DFT results

Crystal & Symmetry & Method & Remark & Result \\
\hline
ordered CdS$_{0.8}$Se$_{0.2}$ & #8 & PET-OMat-S (machine-learned potential) & - & bulk modulus B$_{0}$ 51 GPa \\
SnCdBeSiP$_{4}$ & #82 & LDA & doubtful: it includes the strain energy of another functional's geometry & E$_{form}$ -0.16 eV atom⁻¹ \\
YLiSSe & Cmm2 & HSE06 & - & calculated lowest direct band-gap energy E$_{dir}$ 2.873 eV \\
ZrZn$_{2}$O$_{4}$ & #12 & PBEsol & - & low-frequency dielectric constant 18.2 \\